## Co2FeSi [Fm-3m]
r2SCAN, from the optical spectrum results
free-carrier plasma frequency ω_p: 6.31 eV

## HgGe2Sb2 [R-3m]
r2SCAN+rVV10, from the optical spectrum results
free-carrier plasma frequency ω_p: 6.28 eV

## L10 MnGa [P4/mmm], wavelength: 633, thickness: 10
r2SCAN, from the optical spectrum results
free-carrier plasma frequency ω_p: 6.03 eV

## Zr2Se3 [C2/m], wavelength: 633, thickness: 10
r2SCAN, from the optical spectrum results
free-carrier plasma frequency ω_p: 3.72 eV